a regular Zn-O bond near the interface of amorphous HfO2 on amorphous In3GaZn2O8, 0.9 Å into the amorphous HfO2 from interface 1, total charge 0, reaction: among the atoms of Zn-O + HF, a step that breaks O-H and Hf-O and forms Zn-O, O-Hf and O-H by DFT-HSE06 (remark: one path at one site in one model; not checked against measurements) -> energy of the final state relative to the initial state -0.58 eV
a Si dangling bond (backed by two Si and one O) near the interface of SiO2 on Si(001) (model 3), 0.7 Å into the Si from interface 2, total charge 0, reaction: Si• + HF → Si-F + H by DFT-HSE06 (remark: one path at one site in one model; the released atom ends up bonded, not free; not checked against measurements) -> energy of the final state relative to the initial state -0.72 eV